Simulation summary

At the PBEsol ΔSCF on r2SCAN geometries level, a substitutional W impurity at the Hf site paired with a substitutional Y impurity at the Zr site in HfZrO₄ (Pc, No. 7) (polar orthorhombic phase, Hf and Zr in alternate (001) planes, charge +1, atom: W with 7 O at 1.84 to 2.24 Å, part of the defect) (remark: such values missed their lab check, which had only other elements) shows a W 4f BE shift referenced to the tungsten-on-hafnium defect with charge +2 of -0.20 eV.